DFT results

Formula & Case & Functional & Remark & Result \\
\hline
sublimation Al2(C7H13N2)2(Me)4(s) → Al2(C7H13N2)2(Me)4(g) (C7H13N2 has SMILES CC(C)[N-]C1=NCCC1) & molecular solid crystallizing in P21/c, primitive cell containing 2 formula units & rev-vdW-DF2 & this method missed its lab check on differences between like compounds; this functional's sublimation energies depend on the pseudopotentials & static sublimation energy (no vibrations) 146.1 kJ/mol; sublimation enthalpy at 298 K 140.9 kJ/mol; energy to separate the crystal into unrelaxed molecules 151.5 kJ/mol; energy change of a free molecule on relaxing from its shape in the crystal -5.4 kJ/mol \\
gas-phase dissociative ionization e⁻ + BH2(SiMe3) → BH2 + SiMe3⁺ + 2 e⁻ & - & CCSD(T)//ωB97X-D3(BJ) & not checked against measurements & thermochemical threshold energy at 0 K 9.97 eV \\
[MoOF4(OH)]²⁻ in aqueous solution & octahedral, spin multiplicity 2 & B3LYP-D4/C-PCM with no outer waters & - & highest harmonic wavenumber 3768 cm-1 \\
Ge–H bond oxidation in GeH(GeH3)2-H (germanium cluster model) by aqueous H2O2 & concerted oxidation with 2 additional explicit waters, etchant concentration 1 mol L⁻¹ & ωB97M-V/C-PCM//B3LYP-D4 & this method missed its lab check; B3LYP-D4 and ωB97M-V disagree, so the saddle may be misplaced; probably too high, as this functional overestimates saddles with a long O-O bond; ωB97M-V's barriers for Ge and SiGe are far above those from measured etch rates & Gibbs energy barrier at 25 °C (largest rise from the reactants or any minimum reached first) 168.3 kJ/mol; log10 of the Eyring rate per bond in s⁻¹ (25 °C, 1 mol/L of etchant) -16.7 \\